Calculations on a Hf atom (bonded to 5 O at 1.94 to 2.21 Å; 3.8 Å into the amorphous HfO2 from the SiO2/HfO2 interface nearest the channel's upper face) in a stack of HfO₂/SiO₂:N/Si(001) with r2SCAN ΔSCF on HSE06 geometries (remark: atoms' shifts narrowly missed their lab check; one small model of the interface; a final state kept from drawing electrons into an empty level; the frozen core made Hf's shifts 21% too large in test molecules) yield a core-level Hf 4f binding-energy shift (relative to the mean line inside the amorphous HfO2) of -0.30 eV. With r2SCAN+rVV10, we obtain for the band of the umbrella of SiH3 bonded to Si (one mode per cell) at the reacting site after the step Si2H6(g) → SiH3* + SiH3* (at the two atoms of one dimer (bare Si and bare C)) on otherwise H-passivated Si(001)-(2×1) surface (simulation cell of 2.4 nm²) (remark: not checked against measurements; the product may have lower forms) an infrared intensity (per cell, field normal to the surface) of 78 km/mol. Calculations on an N atom (bonded to 2 H and C, and to Si of the surface; donating 2 H bonds to Cl) of intact adsorbed aniline on Si₀.₅Ge₀.₅(100)-(2×1) with the dangling bond of every dimer atom saturated by one Cl (at a coverage of 0.82/nm²) with r2SCAN ΔSCF on r2SCAN+rVV10 geometries (remark: not checked against measurements; one random arrangement of the alloy) yield a core-level N 1s binding-energy shift (relative to N bonded to 2 H and C in gaseous aniline) of 0.90 eV, an initial-state part of the N 1s shift (relative to N bonded to 2 H and C in gaseous aniline) of 3.25 eV and a final-state (screening) part of the N 1s shift (relative to N bonded to 2 H and C in gaseous aniline) of -2.35 eV. With GGA-PBEsol, we obtain for the band of the antisymmetric C-H stretch of CH3 bonded to O (4 modes per cell) at the reacting site after the step N-H* + SiPh(OMe)3 → N-SiPh(OMe)2* + MeOH on β-Si₃N₄(0001) with NH₂ and NH coverages of 6.0 and 6.0 nm⁻² (simulation cell of 1.5 nm²) (remark: not checked against measurements; the product may have lower forms) an infrared intensity (per cell, field normal to the surface) of 10 km/mol. Calculations on the N–Ti complex (N_O–Ti_Mg) in rocksalt MgO (ground-state structure at each charge state q) with DD-r2SCAN (remark: the supercell may bias an open shell's anisotropy; not checked against measurements) yield a lowest principal value of the elastic dipole (positive if it expands the crystal) (charge -1, Fermi level at the valence band top) of 8.7 eV, a middle principal value of the elastic dipole (positive if it expands the crystal) (charge -1, Fermi level at the valence band top) of 9.3 eV and a highest principal value of the elastic dipole (positive if it expands the crystal) (charge -1, Fermi level at the valence band top) of 10.9 eV. With r²SCAN, we obtain for an La atom dissolved interstitially in amorphous GeO₂ (q = +3, average of the lowest-energy sites of the cells) (remark: a learned potential made the glass) a Bader charge of La of 2.31 e and a net spin moment of 0.0 μB. Calculations on Rh on Al's site in Ga3AlP4 (P-43m) (an ordered alloy) with HSE (remark: less sure for a partly filled d or f shell; a lower state may be missing; a charge may not be stable) yield a transition level above valence band (+1/0) of 0.87 eV, a transition level below conduction band (+1/0) of 1.42 eV, a transition level above valence band (0/-1) of 0.88 eV and a transition level below conduction band (0/-1) of 1.41 eV. With G0W0@ωB97X-D3(BJ)//ωB97X-D3(BJ), we obtain for gaseous SnMe3(CH2Ph) (name: (benzyl)trimethyltin) (remark: not checked against measurements) a binding energy of occupied level 8 (counted from the highest, with levels of like energy grouped) of 13.8 eV, a binding energy of occupied level 9 (counted from the highest, with levels of like energy grouped) of 14.1 eV, a binding energy of occupied level 10 (counted from the highest, with levels of like energy grouped) of 14.1 eV, a binding energy of occupied level 11 (counted from the highest, with levels of like energy grouped) of 14.3 eV, a binding energy of occupied level 12 (counted from the highest, with levels of like energy grouped) of 15.1 eV and a binding energy of occupied level 13 (counted from the highest, with levels of like energy grouped) of 15.3 eV.